DFT results

DFT (PBE) run on BaPbSn2O6 [#123], 67% unlike-species pairs, P4/mmm ordering finished: total energy with respect to the Fm-3m-ordered phase = 1.531 meV atom⁻¹
MACE-MPA-0 (machine-learned potential) run on cubic perovskite BiAlO3, initialized in the R-3m phase finished: total energy with respect to the Pm-3m structure = 0.01 meV atom⁻¹
DFT (PBE) run on Mg4PdZn [#12], +0.5% strain applied along the [010] axis finished: V/N = 19 A^3/atom
PBE0@PBE run on B2AsSb [#160] finished: calculated E_gap = 1.9 eV